Calculated properties

Calculations on ZrTi3Se12 (space group Cm) with HSE06+D3 yield an alloy formation enthalpy from the P21/m parent compounds ZrSe3 and TiSe3 of 8.864 meV per atom.